Simulation summary

At the HISS level, the SrZn₂F₆(112̄0) surface (P3̄1m) (10.6 Å thick film) shows a calculated minimum direct energy gap of 7.750 eV.

According to HISS, KVCl₆ (F4̄3m) has a calculated minimum direct energy gap of 2.463 eV.

According to r²SCAN, the (010) surface of PtGeTe (Pca21) (12.6 Å film) (remark: doubtful: the gap is so narrow that the bands may be crossed or inverted) has a calculated minimum direct energy gap of 0.536 eV.

At the HSEsol+SOC level, RaZnPF (P4/nmm) shows a calculated minimum direct energy gap of 0.970 eV.